Formula & Space group & Method & Volume per atom [Å3/atom] \\
\hline
YScIn$_{2}$N$_{4}$ & R$\bar{3}$m & MACE-MPA-0 (machine-learned potential) & 13.1 \\
W$_{3}$CrB$_{8}$ & P3m1 & SevenNet-l3i5 (machine-learned potential) & 9.0 \\
Pt$_{2}$Cu$_{3}$Al$_{3}$ & P$\bar{6}$m2 & DFT (PBE) & 15.1 \\
PbLa$_{2}$SnO$_{6}$ & R3 & DFT (PBE) & 17.0 \\